DFT results

compound; space group; case; functional; remark; ionization potential [eV]
cubic FeSr2H6; #225; (111) face, 17.2 Å thick; HSE06; doubtful; 3.8
Ga2O3; R-3; (11-20) surface, 7.6 Å film; HSE06@PBE; -; 9.1